Calculated properties

freestanding Hf0.5Zr0.5O2 membrane with (110) faces and 4 cation layers, derived from the tetragonal P42/nmc polymorph, cations ordered in alternating Hf and Zr planes, 2 H2O added to each face of the 26 Å² surface cell, Miller indices for a 3.6 × 3.6 × 5.2 Å cell / r²SCAN+rVV10 (remark: not checked against measurements) / ⟨M–OH⟩ bond length for surface OH shared by 2 metal centers: 2.22 angstrom / avg. OH Bader charge (at the surface, bound to 2 cations): -0.68 e